Simulation summary

Compound & Case & Theory & Result \\
\hline
gaseous CBr2 & - & PBE0-D3(BJ) & C-Br distance (centre to ligand) 1.875 Å; intrinsic atomic orbital charge on the central C -0.30 e; Bader charge on the central C 0.01 e \\
gaseous CBr2I2 & name: dibromodiiodomethane & ωB97X-D3(BJ) & C-Br distance (center to ligand) 1.921 Å; C-I distance (center to ligand) 2.120 Å; Br-C-Br angle 109 degrees; Br-C-I angle 109 degrees; I-C-I angle 110 degrees \\
gaseous BrCN & name: cyanogen bromide & ωB97X-D3(BJ) & C-Br distance 1.788 Å; C-N distance 1.150 Å; Br-C-N angle 180 degrees \\